Compound, Symmetry, System, Functional, Remark, Result
isolated system of one neutral chlorine atom and one neutral iron atom, -, "lowest electronic state found, classical scattering by the repulsive part of the potential, Cl striking Fe at rest, by laboratory energy", scalar-relativistic r2SCAN, not checked against measurements, nuclear stopping cross-section εn at an incident energy of 163 eV 231 eV Å²; nuclear stopping cross-section εn at an incident energy of 490 eV 417 eV Å²; nuclear stopping cross-section εn at an incident energy of 1635 eV 720 eV Å²; nuclear stopping cross-section εn at an incident energy of 4904 eV 1010 eV Å²
gaseous PbI2, -, name: lead diiodide, binary-encounter-Bethe (BEB) theory on Hartree-Fock orbitals with an ωB97M-V threshold, "not checked against measurements; too low, as an outer core shell is left out", total electron-impact ionization cross section at 70 eV 14.8 Å²; total electron-impact ionization cross section at 100 eV 13.3 Å²; total electron-impact ionization cross section at 200 eV 9.42 Å²; total electron-impact ionization cross section at 500 eV 5.06 Å²; total electron-impact ionization cross section at 1000 eV 2.96 Å²
diamond cubic Si, Fd-3m, "Mg on Si's site, charge -1, spin 1/2, about C3v symmetry, nucleus: Si with 4 Si at 2.35 to 2.36 Å, 5.77 Å from the atom with the most spin, mean of 3 alike", HSE06, the isotropic part lacks core polarization, Fermi-contact hyperfine coupling a for silicon-29 -8.90 MHz; axial component b of the ²⁹Si hyperfine tensor (A∥ = a + 2b) -2.12 MHz
adsorbate-free amorphous HfO2, -, "etch step HCl(g) → Cl (on 1 Hf) + H (on 1 O) (HCl splitting its H-Cl bond, starting over Hf and O), 1.19 nm² cell", ωB97M-V//r2SCAN+rVV10, not checked against measurements; one patch of a glass that a learned potential made, E_ads before reaction (negative = bound) -0.39 eV; energy of the product relative to the separated reactants -2.25 eV
gaseous SiFI2, -, name: fluorodiiodosilyl radical, binary-encounter-Bethe (BEB) theory on Hartree-Fock orbitals with an ωB97M-V threshold, not checked against measurements, total electron-impact ionization cross section at 10 eV 0.220 Å²; total electron-impact ionization cross section at 12 eV 1.20 Å²; total electron-impact ionization cross section at 15 eV 3.63 Å²; total electron-impact ionization cross section at 20 eV 6.95 Å²; total electron-impact ionization cross section at 30 eV 10.9 Å²; total electron-impact ionization cross section at 50 eV 13.4 Å²
ZnF2 (110) surface, -, "ligand transfer F* + AlCl(CH3)2 → Cl* + AlF(CH3)2, which hands Cl to a top Zn atom (originally bonded to 5 F), 1.65 nm² cell", rev-vdW-DF2//r2SCAN+rVV10, not checked against measurements, "E_ads before reaction (negative = bound) -1.73 eV; energy of the adsorbed products relative to the separated reactants, before desorption -1.45 eV; ΔE_rxn (separated reactants → separated products, lowest-energy surface configuration found) -0.53 eV"
amorphous SiO2 with 4.1×10¹⁴ OH/cm², -, "reaction [C2F3O2]* + HfCl4 → Cl* + [C2F3O2]HfCl3 at a full inhibitor layer of CF3COOH (bound by CF3COOH + OH* → C2O2F3* + H2O; 3.4 per nm²), less one molecule per cell,, 1.45 nm² cell, gas at 10 Pa", transition-state theory on ωB97M-V//r2SCAN+rVV10, not checked against measurements; one patch of a glass that a learned potential made; the slab has a lower form; with estimated vibrations, log10 of the forward rate constant from the adsorbed state (s⁻¹) at 250 °C -0.4
4H-silicon carbide, -, "lanthanum dopant on a silicon site, 4H polytype, quasi-cubic (k) Si site, charge -1, no free-carrier scattering, 1e20 defects/cm³, averaged over directions", PBEsol (partly with r2SCAN force constants) + T-matrix and Boltzmann transport, "the same calculation in r2SCAN missed its lab check on dopants that give free carriers; the defect's scattering is probably a little low; from a small supercell, whose images affect the defect strongly", phonon thermal conductivity kph at 300 K for a Casimir length of 20 nm 24.2 W m⁻¹ K⁻¹; phonon thermal conductivity kph at 300 K for a Casimir length of 100 nm 50.1 W m⁻¹ K⁻¹; phonon thermal conductivity kph at 300 K for a Casimir length of 1000 nm 75.5 W m⁻¹ K⁻¹
clean TiN(100), -, "reaction [C4H10O3P]* + Ru(chd)(CO)3 → [C4H10O3P]Ru(chd)(CO)2* + CO (Ru(chd)(CO)3 = tricarbonyl(1,3-cyclohexadiene)ruthenium) at a full inhibitor layer of butylphosphonic acid (bound by BuPO3H2 → PC4H10O3* + ½ H2; 5.6 per nm²), 1.78 nm² cell, gas at 10 Pa", transition-state theory on optB88-vdW//r2SCAN+rVV10, "not checked against measurements; from a constrained structure, not a true saddle; its electronic state is in doubt; the final products' energy is unknown; with estimated vibrations", "base-10 logarithm of the per-site net rate in s⁻¹ at 150 °C, assuming no competing reactions -94.6; base-10 logarithm of the per-site net rate in s⁻¹ at 250 °C, assuming no competing reactions -77.1; base-10 logarithm of the per-site net rate in s⁻¹ at 350 °C, assuming no competing reactions -65.1"
"surface reaction cyclo[C(CH3)(SiI2)CHCHCHCH](ads) → cyclo[C(CH3)(SiI)CHCHCHCH](ads) + I(ads) on PtSi(011) (Si termination, b < a < c setting)", -, -, rev-vdW-DF2, this method missed its lab check; the saddle has no imaginary mode on a rigid slab, forward activation barrier from the adsorbed reactant 0.59 eV
rutile TiO2 with 2 La for Ti and 1 O vacancy in 8 formula units, -, "lowest arrangement found, (101) film clamped to the lattice of SnO2, space group P1, the ideal rutile cell's axes", r2SCAN+rVV10, not checked against measurements; the rutile cell is probably only metastable; the rutile cell is partly reconstructed; for one orientation of the dopants; undoped rutile TiO2 comes out much too soft; includes local shifts around the defects, mean Ti polar displacement along the a axis 0.009 Å; mean Ti polar displacement along the b axis 0.010 Å; mean polar off-centring of titanium along the c axis 0.068 Å; polarization estimated from nominal ionic charges 11.8 μC cm⁻²
bare Mo(110) surface, -, "reaction SiMe(NMe2)3 → SiMe(NMe2)2* + NMe2* (SiMe(NMe2)3 = tris(dimethylamino)(methyl)silane), 1.12 nm² cell", rev-vdW-DF2//r2SCAN+rVV10, r2SCAN+rVV10 missed its lab check on barriers; the saddle may be that of another motion, "energy barrier with respect to the adsorbed state 0.02 eV; transition-state level, with the zero of energy at the separated reactants -1.43 eV; greatest barrier out of a local minimum on the reaction path 0.38 eV"